Simulation summary

Compound & Space group & Theory & Result \\
\hline
TiV$_3$O$_8$ & P2/m & r²SCAN & volume 10.0 Å3/atom \\
Sb$_2$Ga$_2$PAs$_3$ & R3m & LDA & E$_f$ 0.06 eV atom⁻¹ \\